Calculated properties

Pb5SSe2Te2 (R-3m), R-3m order with 43% unlike pairs by HSE06 (remark: doubtful: it includes the strain energy of another functional's geometry) => energy per atom referenced to the R-3m-ordered phase with 29% unlike pairs 0.686 meV/atom